BaSrGa₂Al₂ (P4mm), Li-on-Ga substitution (Li_Ga) (site 1 of 2), sublattice concentration 1/8
functional: LDA
remark: doubtful: it includes the strain energy of another functional's geometry
energy of substitution: 1.5 eV

ordered Mo₀.₅W₂.₅Al₄ (Cmmm)
functional: PET-MAD-S 1.6 (machine-learned potential)
formation energy from the elements: -0.1 eV/atom

Sc₂InSe (R3̄m), (112̄0) surface plane, slab thickness = 7.3 Å
functional: PBEsol
near-Fermi-level density of states (DOS, window half-width ≈ 0.2 eV): 0.836 states/eV per atom

NbMo₃Se₆Te₂ (P3m1), neutral vacancy on the Se sublattice (V_Se) (site 3 of 6), 36-atom supercell, referenced to the pure elements
functional: MS-B86bl
remark: doubtful: it includes the strain energy of another functional's geometry
formation energy: 2.8 eV

Au₃GeSb (P1̄), (010) surface plane, slab thickness = 12.4 Å
functional: HSEsol
remark: doubtful: it includes the strain energy of another functional's geometry
surface energy σ: 0.5 J/m²

TaSn₄S₅Se₅ (Cm)
functional: r2SCAN+D3(BJ)
avg. interlayer spacing: 6.076 Å

W₂Mo₅C₇ (P6̄m2)
functional: r2SCAN+SOC
formation energy from the elements: -0.2 eV/atom

MgTi₂C (P6₃/mmc), (101̄0) surface plane, slab thickness = 13.3 Å
functional: r2SCAN
mean NN distance: 2.313 Å
extent of the slab's atomic coordinates along the surface normal: 12.27 Å
closest atom–atom distance: 2.026 Å

Fe₃Ir, thin (100)-oriented layer, film thickness ca. 8 Å, {0001} surface in the underlying hexagonal setting, Ru substitution at the outermost Fe positions
functional: LDA
net magnetization: 0.1 μB/atom

Na₃B₂₀ (Cmmm), neutral vacancy on the B sublattice (V_B) (site 2 of 6), 46 atoms/cell
functional: v2-sregTM
near-Fermi-level density of states (DOS, window half-width ≈ 0.4 eV): 0.069 states/eV per atom

TiSn₃S₇Se (Pm), 2D sheet, layer count 2
functional: HSE06+D3
remark: doubtful
electron affinity: 5.7 eV

Sb₄Te₃ (R3̄m), Mn-on-Sb substitution (Mn_Sb) (6-fold site), sublattice concentration 1/28
functional: r2SCAN+rVV10
energy of substitution: -1.0 eV

Ti₄CoAg (P4/mmm)
functional: MACE-MPA-0 (machine-learned potential)
mean atomic volume: 16 Å³ per atom

TlAt (Fm-3m), (001) surface, 10.5 Å film
functional: PBEsol
surface energy σ: 0.1 J/m²

Cd₅SSeTe₃ (Cm), neutral native Se interstitial (Seᵢ), 30-atom supercell, referenced to the pure elements
functional: MS1
remark: doubtful: it includes the strain energy of another functional's geometry
formation energy: 0.9 eV

Ag₂In (Cmcm)
functional: r2SCAN
near-Fermi-level density of states (DOS, window half-width ≈ 0.2 eV): 0.261 states/eV per atom

Cs₂RbIn₉ (I4̄m2)
functional: r2SCAN
mean atomic volume: 36 Å³ per atom

NaP (P2₁2₁2₁), (001) surface plane, slab thickness = 15.1 Å
functional: HSE06
mean NN distance: 2.554 Å
extent of the slab's atomic coordinates along the surface normal: 14.19 Å
closest atom–atom distance: 2.212 Å

Ni3Co2Pt (Pm)
functional: PET-OMat-S (machine-learned potential)
polycrystalline transverse sound velocity: 2.821 km s⁻¹
Debye temperature ΘD from the average sound velocity: 412.1 K

MgV₂O₆ (C2/m), Sc-on-vanadium substitution (Sc_V), sublattice concentration 1/6
functional: PBEsol
lattice parameter along the a axis: 9.946 Å
lattice parameter b: 3.204 Å
c-axis lattice parameter: 7.654 Å
average distance from the impurity site to the 5 nearest atoms: 2.038 Å
volumetric strain based on volume per atom: 2.759 %

Gd₂B₃C₂ (Cmmm)
functional: HSE06
remark: doubtful: it includes the strain energy of another functional's geometry
formation energy from the elements: -0.5 eV/atom

ZrNi₄In (F4̄3m), Al-on-In substitution (Al_In), sublattice concentration 1/4
functional: r2SCAN
energy of substitution: -0.5 eV

Na₃InP₂ (P2₁/c)
functional: OFR2
remark: doubtful: it includes the strain energy of another functional's geometry
formation energy from the elements: -0.5 eV/atom

Fr₂NaFeCl₆ (Fm3̄m)
functional: r2SCAN+rVV10
net magnetization: 0.5 μB/atom

Mo3S3Se2Te (P3m1), neutral S vacancy (site 2 of 3), 36-atom cell
functional: HSE06+D3(BJ)
remark: doubtful: the moment doesn't fit the electron count, so bands are partly filled on this k-mesh
theoretical E_gap (HOMO-LUMO): 0.000 eV
net magnetic moment of the simulation cell (spin only): 1 μB
highest spin magnetic moment among all atomic sites: 0.388 μB

Zn₂InSb₂ (P3̄m1), (101̄1) surface plane, slab thickness = 13.4 Å
functional: HSEsol
near-Fermi-level density of states (DOS, window half-width ≈ 0.2 eV): 0.314 states/eV per atom

Ni₂AgSi (P4/mmm), (110) surface plane, slab thickness = 7.7 Å
functional: r2SCAN
work function: 4.5 eV

Sr3CuPtO6 (C2/c), Nb substituting for Pt, 1 in 4
functional: PBEsol+U
remark: not the ground state
net magnetic moment of the simulation cell (spin only): 3 μB
highest spin magnetic moment among all atomic sites: 0.593 μB

CrWN2 (R3m)
functional: HISS
remark: not the ground state
highest spin magnetic moment among all atomic sites: 3.025 μB

Co2AgCu2Al5 (Cm), (010) surface, 4.0 Å film
functional: PBEsol
theoretical electronic band gap: 0.0 eV

CaCo₂Sb₂ (I4/mmm), (100) surface plane, slab thickness = 8.5 Å
functional: r2SCAN
mean NN distance: 2.597 Å
extent of the slab's atomic coordinates along the surface normal: 7.933 Å
closest atom–atom distance: 2.490 Å

Mg₆Si₂N (Fm3̄m)
functional: optPBE-vdW
near-Fermi-level density of states (DOS, window half-width ≈ 0.4 eV): 0.354 states/eV per atom